DFT results

When substitutional Sb on Si sites at the MoSi2(110)/TaN(0001) interface (tetragonal MoSi2, N-terminated WC-type TaN) (on the most loosely packed Si site, 0.71 nm²/solute, 4:9 matched surface cells, rotated 0.1°, TaN strained by 2.8%/2.5%) is calculated with r2SCAN (remark: not checked against measurements; an idealized interface, with no sites tried inside the TaN), the solute binding energy relative to a substitutional site in bulk MoSi2, negative if bound is -1.49 eV.